First-principles data

Q: What does LDA give for vacancy-compensated La-doped Pca2₁ HfO2, La on 6.25% of cation sites and vacancies on 1.56% of O sites ((001) film, 0% biaxial strain, Hf30La2O63 SQS cell, homogeneous polarization switching with polar and spacer layers interchanged) (remark: not checked against measurements)?
A: The polarization switching barrier is 54.6 meV per formula unit, the energy of the polarization-reversed state with respect to the starting state, for a fixed dopant arrangement is 31.3 meV per formula unit and the ½ΔP on switching, c-axis component is 49.8 μC/cm².